Computed values

Crystal & Case & Functional & Remark & Result \\
\hline
AlB$_{3}$N$_{4}$ & two-dimensional structure & RPBE & doubtful: it includes the strain energy of another functional's geometry & enthalpy of mixing from the two-dimensional end members BN and AlN of the same structure type 276.8 meV per atom \\
WNi & (110) slab, thickness ≈ 9 Å & GGA-PBEsol & - & average DOS within approximately ±0.2 eV of the Fermi level 0.901 states/eV per atom \\